Computed values

compound	case	theory	remark	result
aqueous Ti–N bond cleavage by HF and H3O⁺ in the Ti(OH)3-NHTi(OH)3 cluster model of an oxidized titanium nitride surface	via initial addition of the incoming ligand to the metal, 1 M etchant as a preformed complex, 3 added explicit waters	ωB97M-V/SMD//B3LYP-D4	this method missed its lab check; includes the metal's uptake of water; the metal may hold too few waters; forms with a further bridge, which can be much lower, were left out	electronic energy of the pre-reaction complex with respect to the separated reactants -132.8 kJ/mol; electronic energy of the first transition state (Ti-F bond formation) relative to the separated reactants -126.3 kJ/mol; E_el(intermediate) − E_el(separated reactants) with the bond intact and a new non-H2O ligand on the metal -181.8 kJ/mol; ΔE_elec of the Ti–N bond-breaking transition state TS2 vs. separated reactants -146.1 kJ/mol; electronic energy of the post-reaction complex with respect to the separated reactants -235.7 kJ/mol
aqueous-phase H2O2 oxidation of the Si(OH)3-SiH3 cluster model of Si at its Si-Si bond	1 further explicit water, etchant at 1 mol/L, multistep oxidation	ωB97M-V/SMD//B3LYP-D4	this method missed its lab check	electronic energy of the pre-reaction complex with respect to the separated reactants -36.7 kJ/mol; electronic energy of TS1 (Si–O bond formation and 2 H transfers) relative to the separated reactants 47.7 kJ/mol; ΔE_elec of the intermediate (adduct) vs. separated reactants 1.5 kJ/mol; electronic energy of the second transition state relative to the separated reactants (Si-O forms, Si-Si breaks, O-O breaks and H transfer) 43.0 kJ/mol; electronic energy of the post-reaction complex with respect to the separated reactants -594.7 kJ/mol
the aqueous cleavage of the B-O bond of B(OH)2-OSi(OH)3 (a cluster model of borosilicate glass) by water (helped by NH3)	3 further explicit waters, etchant at 1 mol/L, associative path	ωB97M-V/SMD//B3LYP-D4	this method missed its lab check	electronic energy of the pre-reaction complex with respect to the separated reactants -55.6 kJ/mol; TS1 electronic energy relative to infinitely separated reactants (B-O bond forming, H transferring) -27.6 kJ/mol; ΔE_elec of the intermediate (adduct) vs. separated reactants -76.3 kJ/mol; ΔE_elec of the B–O bond-breaking transition state TS2 vs. separated reactants -37.2 kJ/mol; electronic energy of the post-reaction complex with respect to the separated reactants -61.4 kJ/mol
HF-mediated Mo–O bond scission in the MoO3 model cluster MoO2(OH)-OMoO2OH in water	1 M etchant, 3 more waters treated explicitly, bond from the metal to the incoming group forms first	ωB97M-V/SMD//B3LYP-D4	this method missed its lab check; includes the metal's uptake of water; the metal may hold too few waters; forms with a further bridge, which can be much lower, were left out	electronic energy of the pre-reaction complex with respect to the separated reactants -57.0 kJ/mol; TS1 electronic energy relative to infinitely separated reactants (Mo-F bond forming, H transferring) -41.2 kJ/mol; E_el(intermediate) − E_el(separated reactants) with the bond intact and a new non-H2O ligand on the metal -100.6 kJ/mol; ΔE_elec of the Mo–O bond-breaking transition state TS2 vs. separated reactants -26.9 kJ/mol; electronic energy of the post-reaction complex with respect to the separated reactants -46.9 kJ/mol
H3PO4-aided breaking of the Si-Si bond by H2O under aqueous conditions in silicon modeled as the cluster SiH2(SiH3)-SiH3	direct mechanism with no adduct intermediate, 3 additional explicit waters, etchant concentration 1 mol/L	ωB97M-V/SMD//B3LYP-D4	this method missed its lab check	electronic energy of the pre-reaction complex with respect to the separated reactants -26.1 kJ/mol; electronic energy of the transition state relative to the separated reactants (Si-O forms, Si-Si breaks and 3 H transfers) 92.8 kJ/mol; electronic energy of the post-reaction complex with respect to the separated reactants -79.7 kJ/mol
aqueous oxidation of the Si-Si bond of Si(OSiH3)3-SiH3 (a cluster model of silicon under its native oxide) by H2O2	oxidation by a one-step mechanism, 1 mol dm⁻³ etchant, 3 explicit water molecules added	ωB97M-V/SMD//B3LYP-D4	this method missed its lab check	electronic energy of the pre-reaction complex with respect to the separated reactants -27.8 kJ/mol; electronic energy of the transition state relative to the separated reactants (2 Si-O bonds form, Si-Si breaks, O-O breaks and 4 H transfers) 48.4 kJ/mol; electronic energy of the post-reaction complex with respect to the separated reactants -579.9 kJ/mol
cleavage of the Si-N bond in Si(NHSiH3)3-NH2 (Si3N4 cluster model) by aqueous HF in the presence of HCl	extra explicit H2O: 3, etchant: 1 mol/L, preassociated, mechanism: associative	ωB97M-V/SMD//B3LYP-D4	this method missed its lab check	electronic energy of the pre-reaction complex with respect to the separated reactants -100.5 kJ/mol; TS1 electronic energy relative to infinitely separated reactants (Si-F bond forming, H transferring) -89.4 kJ/mol; first-intermediate (adduct) electronic energy relative to the free reactants -144.8 kJ/mol; electronic energy of the second transition state (hydrogen transfer) with respect to the isolated reactants -142.5 kJ/mol; electronic energy of the second intermediate (adduct) relative to the isolated reactants -169.1 kJ/mol; electronic energy ΔE of the third TS (rupture of the Si–N bond) measured from the isolated reactants -118.8 kJ/mol
the aqueous cleavage of the Ge-Ge bond of Ge(GeH3)(OH)2-GeH3 (a cluster model of germanium) by OH⁻	3 further explicit waters, etchant at 1 mol/L, associative path	ωB97M-V/SMD//B3LYP-D4	this method missed its lab check	electronic energy of the pre-reaction complex with respect to the separated reactants -57.0 kJ/mol; TS1 electronic energy relative to infinitely separated reactants (Ge-O bond forming, H transferring) -23.5 kJ/mol; first-intermediate (adduct) electronic energy relative to the free reactants -51.8 kJ/mol; electronic energy at the second saddle point (breaking Ge···Ge bond) with the separated reactants taken as zero -13.4 kJ/mol; electronic energy ΔE of intermediate 2 (after bond scission, with a new group bound to the centre) referenced to the free reactants -23.7 kJ/mol; electronic energy of TS3 (H transfer) relative to the separated reactants 13.6 kJ/mol
the aqueous oxidation of the Si-Si bond of Si(SiH3)2(OH)-SiH3 (a cluster model of silicon) by peracetic acid	3 further explicit waters, etchant at 1 mol/L, multistep oxidation	ωB97M-V/SMD//B3LYP-D4	this method missed its lab check	electronic energy of the pre-reaction complex with respect to the separated reactants -39.0 kJ/mol; electronic energy of the first transition state (Si-O bond formation) relative to the separated reactants 17.9 kJ/mol; ΔE_elec of the intermediate (adduct) vs. separated reactants 13.0 kJ/mol; electronic energy of the second transition state relative to the separated reactants (Si-O forms, Si-Si breaks and O-O breaks) 23.6 kJ/mol; electronic energy of the post-reaction complex with respect to the separated reactants -565.4 kJ/mol
the aqueous cleavage of the Si-O bond of SiF3-OSi(CH3)3 (a cluster model of a silylated oxide or low-k film) by acid hydrolysis with H3O⁺	3 further explicit waters, etchant at 1 mol/L, associative path	ωB97M-V/SMD//B3LYP-D4	this method missed its lab check	electronic energy of the pre-reaction complex with respect to the separated reactants -28.3 kJ/mol; first-intermediate (adduct) electronic energy relative to the free reactants -22.1 kJ/mol; electronic energy of the second transition state (hydrogen transfer) with respect to the isolated reactants -3.9 kJ/mol; electronic energy of the second intermediate (adduct) relative to the isolated reactants -13.8 kJ/mol; electronic energy of TS3 (H transfer) relative to the separated reactants -2.1 kJ/mol; electronic energy of the post-reaction complex with respect to the separated reactants -6.6 kJ/mol
aqueous cleavage of the Ge-Si bond of GeH2-Si on an edge of a ten-atom cage cut from silicon and capped with H, as on a (100) face, with Si elsewhere (a cluster model of SiGe) by HF	direct mechanism with no adduct intermediate, 3 additional explicit waters, etchant concentration 1 mol/L	ωB97M-V/SMD//B3LYP-D4	this method missed its lab check	electronic energy of the pre-reaction complex with respect to the separated reactants -22.1 kJ/mol; electronic energy of the transition state relative to the separated reactants (Ge-F forms, Ge-Si breaks and 4 H transfers) 127.5 kJ/mol; electronic energy of the post-reaction complex with respect to the separated reactants -2.7 kJ/mol
aqueous cleavage of the Si-N bond of Si(SiH3)(NH2)2-NHSiH3 (a cluster model of silicon-rich nitride) by water (helped by H3PO4)	3 additional explicit H₂O, etchant at 1 mol L⁻¹, associative reaction path	ωB97M-V/SMD//B3LYP-D4	this method missed its lab check	electronic energy of the pre-reaction complex with respect to the separated reactants -72.5 kJ/mol; electronic energy of the first transition state (Si-O bond formation) relative to the separated reactants -52.6 kJ/mol; first-intermediate (adduct) electronic energy relative to the free reactants -81.6 kJ/mol; second-step (2 H transfers) transition-state electronic energy relative to the reactants at infinite separation -69.8 kJ/mol; electronic energy of the second intermediate (adduct) relative to the isolated reactants -132.2 kJ/mol; electronic energy of TS3 (H transfer) relative to the separated reactants -90.8 kJ/mol
OH⁻-mediated Ga–P bond scission in the GaP model cluster Ga(OH)2(H2O)-PH2 in water	explicit solvation by 3 extra waters, 1 molar etchant, hydrolytic mechanism	ωB97M-V/SMD//B3LYP-D4	this method missed its lab check; includes the metal's uptake of water; the metal may hold too few waters	electronic energy of the pre-reaction complex with respect to the separated reactants -131.6 kJ/mol; electronic energy of the first transition state relative to the separated reactants (Ga-O forms and Ga-P breaks) -35.1 kJ/mol; electronic energy of the intermediate relative to the separated reactants (with the bond broken and no new group other than water on the metal) -46.8 kJ/mol; electronic energy of the second transition state (hydrogen transfer) with respect to the isolated reactants -40.6 kJ/mol; electronic energy of the post-reaction complex with respect to the separated reactants -123.3 kJ/mol
H3PO4-assisted Si(OH)2F-NHSiH3 + H2O reaction (aqueous Si–N cleavage, silicon nitride cluster model)	3 additional explicit H₂O, etchant at 1 mol L⁻¹, associative reaction path	ωB97M-V/SMD//B3LYP-D4	this method missed its lab check	electronic energy of the pre-reaction complex with respect to the separated reactants -44.5 kJ/mol; electronic energy of the first transition state (Si-O bond formation) relative to the separated reactants -24.9 kJ/mol; first-intermediate (adduct) electronic energy relative to the free reactants -37.8 kJ/mol; electronic energy of the second transition state (hydrogen transfer) with respect to the isolated reactants -25.6 kJ/mol; electronic energy of the second intermediate (adduct) relative to the isolated reactants -41.0 kJ/mol; electronic energy of TS3 (H transfer) relative to the separated reactants -35.7 kJ/mol
reaction in which H2O2 oxidises the Ge–Ge bond of the germanium model fragment Ge(GeH3)2F-GeH3 in an aqueous medium	3 more waters included explicitly, 1 mol dm⁻³ etchant, oxidation proceeds stepwise	ωB97M-V/SMD//B3LYP-D4	this method missed its lab check	electronic energy of the pre-reaction complex with respect to the separated reactants -35.0 kJ/mol; electronic energy of TS1 (Ge–O bond formation and 2 H transfers) relative to the separated reactants 22.1 kJ/mol; ΔE_elec of the intermediate (adduct) vs. separated reactants 21.1 kJ/mol; electronic energy of the second transition state relative to the separated reactants (Ge-O forms, Ge-Ge breaks and O-O breaks) 80.0 kJ/mol; electronic energy of the post-reaction complex with respect to the separated reactants -407.6 kJ/mol
the aqueous cleavage of the Al-O bond of [Al(OH)3-OSi(OH)3]⁻ (a cluster model of a silicate of Al) by acid hydrolysis with H3O⁺	3 further explicit waters, etchant at 1 mol/L, hydrolysis	ωB97M-V/SMD//B3LYP-D4	this method missed its lab check; includes the metal's uptake of water; the metal may hold too few waters; forms with a further bridge, which can be much lower, were left out	electronic energy of the pre-reaction complex with respect to the separated reactants -102.9 kJ/mol; ΔE‡ for Al–O cleavage relative to separated reactants -58.2 kJ/mol; electronic energy of the post-reaction complex with respect to the separated reactants -79.3 kJ/mol
H3PO4-mediated Ga–N bond scission in the GaN model cluster GaCl2(H2O)-NH2 in water	1 M etchant, 3 more waters treated explicitly, bond from the metal to the incoming group forms first	ωB97M-V/SMD//B3LYP-D4	this method missed its lab check; includes the metal's uptake of water; the metal may hold too few waters	electronic energy of the pre-reaction complex with respect to the separated reactants -48.7 kJ/mol; electronic energy of the first transition state (Ga-O bond formation) relative to the separated reactants -44.1 kJ/mol; E_el(intermediate) − E_el(separated reactants) with the bond intact and a new non-H2O ligand on the metal -78.7 kJ/mol; ΔE_elec of the Ga–N bond-breaking transition state TS2 vs. separated reactants -15.8 kJ/mol; electronic energy of the post-reaction complex with respect to the separated reactants -83.2 kJ/mol
H2SO4-mediated Si–O bond scission in the SiO2 model cluster Si(OSiH3)F2-OSiH3 in water	extra explicit H2O: 3, etchant: 1 mol/L, preassociated, mechanism: associative	ωB97M-V/SMD//B3LYP-D4	this method missed its lab check	electronic energy of the pre-reaction complex with respect to the separated reactants -31.0 kJ/mol; electronic energy of the first transition state (Si-O bond formation) relative to the separated reactants -14.2 kJ/mol; first-intermediate (adduct) electronic energy relative to the free reactants -18.6 kJ/mol; electronic energy of the second transition state (hydrogen transfer) with respect to the isolated reactants 4.4 kJ/mol; electronic energy of the second intermediate (adduct) relative to the isolated reactants -3.4 kJ/mol; E_elec of the Si–O cleavage/H-transfer transition state TS3 relative to the sum of the isolated reactant energies 0.8 kJ/mol
H2SO4-mediated In–As bond scission in the InAs model cluster In(OH)2(H2O)-AsH2 in water	via initial addition of the incoming ligand to the metal, 1 M etchant as a preformed complex, 3 added explicit waters	ωB97M-V/SMD//B3LYP-D4	this method missed its lab check; includes the metal's uptake of water; the metal may hold too few waters	electronic energy of the pre-reaction complex with respect to the separated reactants -169.9 kJ/mol; E_el(INT1, bond intact, new non-water group on the metal) − E_el(separated reactants) -176.5 kJ/mol; second-step (2 H transfers) transition-state electronic energy relative to the reactants at infinite separation -69.1 kJ/mol; relative electronic energy of intermediate 2 with the bond uncleaved and a new ligand other than water at the metal center (separated reactants = 0) -129.8 kJ/mol; E_elec of the In–O bond-forming transition state TS3 relative to the sum of the isolated reactant energies -114.8 kJ/mol; electronic energy of the third intermediate relative to the separated reactants (with the bond whole and a new group other than water on the metal) -120.7 kJ/mol
the aqueous cleavage of the Si-C bond of Si(OH)3-CH2SiH3 (a cluster model of SiC or SiCO) by F⁻	no further explicit waters, etchant at 1 mol/L, associative path	ωB97M-V/SMD//B3LYP-D4	this method missed its lab check; with so few waters the separated reactants lie too high, so the etchant seems too reactive	electronic energy of the pre-reaction complex with respect to the separated reactants -55.1 kJ/mol; electronic energy of the first transition state (Si-F bond formation) relative to the separated reactants -45.2 kJ/mol; ΔE_elec of the intermediate (adduct) vs. separated reactants -69.7 kJ/mol; relative electronic energy of transition state 2 (Si-C scission and H transfer, separated reactants as zero) 27.5 kJ/mol; electronic energy of the post-reaction complex with respect to the separated reactants -131.5 kJ/mol
aqueous oxidation of the Si-Si bond of Si(SiH3)(SnH3)(OH)-SiH3 (a cluster model of SiGeSn) by HO2⁻	3 more waters included explicitly, 1 mol dm⁻³ etchant, oxidation proceeds stepwise	ωB97M-V/SMD//B3LYP-D4	this method missed its lab check	electronic energy of the pre-reaction complex with respect to the separated reactants -74.3 kJ/mol; electronic energy of the first transition state (Si-O bond formation) relative to the separated reactants -38.5 kJ/mol; electronic energy of the intermediate relative to the separated reactants (with the bond whole) -60.3 kJ/mol; electronic energy of the second transition state relative to the separated reactants (Si-O forms, Si-Si breaks, O-O breaks and 3 H transfers) -24.1 kJ/mol; electronic energy of the post-reaction complex with respect to the separated reactants -591.1 kJ/mol
In-N bond breaking by HF(aq) plus H3O⁺(aq) in InN modeled as an In(OH)F(H2O)-NHIn(OH)2(H2O) cluster	via initial addition of the incoming ligand to the metal, 1 M etchant as a preformed complex, 3 added explicit waters	ωB97M-V/SMD//B3LYP-D4	this method missed its lab check; includes the metal's uptake of water; the metal may hold too few waters; forms with a further bridge, which can be much lower, were left out	electronic energy of the pre-reaction complex with respect to the separated reactants -197.6 kJ/mol; electronic energy of the first transition state (In-F bond formation) relative to the separated reactants -184.5 kJ/mol; E_el(intermediate) − E_el(separated reactants) with the bond intact and a new non-H2O ligand on the metal -225.4 kJ/mol; relative electronic energy of transition state 2 (In-N scission and H transfer, separated reactants as zero) -144.7 kJ/mol; electronic energy of the post-reaction complex with respect to the separated reactants -225.4 kJ/mol
Si–Ge bond oxidation in SiH2(GeH3)-GeH3 (SiGe model cluster) by aqueous ClO⁻	3 more waters included explicitly, 1 mol dm⁻³ etchant, oxidation proceeds stepwise	ωB97M-V/SMD//B3LYP-D4	this method missed its lab check	electronic energy of the pre-reaction complex with respect to the separated reactants -24.1 kJ/mol; electronic energy of the first transition state (Si-O bond formation) relative to the separated reactants -17.9 kJ/mol; ΔE_elec of the intermediate (adduct) vs. separated reactants -22.1 kJ/mol; electronic energy of the second transition state relative to the separated reactants (Ge-O forms, Si-Ge breaks and O-Cl breaks) -1.8 kJ/mol; electronic energy of the post-reaction complex with respect to the separated reactants -443.4 kJ/mol
Si–N bond cleavage by aqueous OH⁻ in the silicon nitride cluster model Si(NH2)2(OH)-NH2	3 additional explicit H₂O, etchant at 1 mol L⁻¹, associative reaction path	ωB97M-V/SMD//B3LYP-D4	this method missed its lab check	electronic energy of the pre-reaction complex with respect to the separated reactants -66.1 kJ/mol; TS1 electronic energy relative to infinitely separated reactants (Si-O bond forming, H transferring) -13.1 kJ/mol; first-intermediate (adduct) electronic energy relative to the free reactants -53.9 kJ/mol; electronic energy of the second transition state (hydrogen transfer) with respect to the isolated reactants -32.3 kJ/mol; electronic energy of the second intermediate (adduct) relative to the isolated reactants -64.1 kJ/mol; electronic energy ΔE of the third TS (rupture of the Si–N bond) measured from the isolated reactants -58.8 kJ/mol